Crystal & Symmetry & System & Theory & Formation enthalpy [eV atom⁻¹] \\
\hline
Ta₃Al₃Bi₄ & C2/m & - & r2SCAN+rVV10 & -0.09 \\
WOI₂ & Pm & - & r2SCAN+rVV10 & -0.88 \\
ZrSnF₆ & C2/m & spin-unpolarized & r2SCAN+rVV10 & -3.47 \\
MgRu₂O₅ & P2₁/c & - & r²SCAN & -1.58 \\
BaHfAg4 & Pmma & - & r²SCAN & -0.02 \\
BaLaV₂O₆ & P4/nmm & - & HSE & -3.06 \\
Ti₂Ru₂Si & R3̄m & - & r²SCAN & -0.75 \\
BaHgGe₂O₆ & P2₁ & - & r²SCAN & -1.83 \\
CuF & Cmcm & - & r2SCAN+U & -1.15 \\
Nb₂MoO₇ & C2/c & - & r2SCAN+rVV10 & -2.65 \\
Sb₂TeS₂ & Pnma & - & r2SCAN+rVV10 & -0.23 \\
Y3GeTaCl5 & P1 & - & r2SCAN+rVV10 & -1.87 \\